Calculations on the neutral Cl_{Br} defect in WCl₃Br (space group No. 71) (calculated in a cell of 30 atoms) with B3PW91 yield a computed HOMO-LUMO gap of 1.480 eV.
Calculations on a (101)-oriented surface of Z-phase CrNbN (slab thickness = 5.5 Å) with r2SCAN+rVV10 yield a vacuum work function of 4.30 eV.
Calculations on a (001)-oriented surface of HfIn₂Cl₂Br₄ (space group No. 12) (slab thickness = 17.9 Å) with OFR2 yield an ionization energy of 6.45 eV.
With r2SCAN+SOC, we obtain for a (110)-oriented surface of Ru₄WV₅ (space group No. 123) (slab thickness = 8.5 Å) (remark: doubtful: it includes the strain energy of another functional's geometry) a γ_surf of 2.73 J/m².